Simulation summary

- SnHf3Si (Cmmm): DFT-LDA (remark: doubtful: it includes the strain energy of another functional's geometry) enthalpy of formation -0.6 eV/atom
- CaIn2GeO6 (R-3): DFT-LDA (remark: doubtful: it includes the strain energy of another functional's geometry) enthalpy of formation -2.2 eV/atom
- Bi2S3O10 (C2/c): GGA-PBEsol enthalpy of formation -1.4 eV/atom
- MgCu2SnS4 (P-42m): PET-OMAD-S (machine-learned potential) enthalpy of formation -0.6 eV/atom
- AgAu4Sb (C2/m): r²SCAN enthalpy of formation 0.0 eV/atom
- PbCaLi2Cl6 (R3): GGA-PBEsol enthalpy of formation -1.8 eV/atom
- In2Ru (P4/mmm): MACE-MPA-0 (machine-learned potential) enthalpy of formation -0.1 eV/atom
- AlLu3O6 (Cmc2_1): GGA-PBEsol enthalpy of formation -3.5 eV/atom
- ZrTi2Se5Te (P3m1): rMS-RPBEl (remark: doubtful: it includes the strain energy of another functional's geometry) enthalpy of formation -1.1 eV/atom
- Pb2BaTe3 (P-3m1): PET-MAD-S 1.6 (machine-learned potential) enthalpy of formation -1.0 eV/atom
- La3MgO (Pmmm): MS0 enthalpy of formation -1.2 eV/atom
- MnIrCoSn (F-43m): TPSS enthalpy of formation -0.2 eV/atom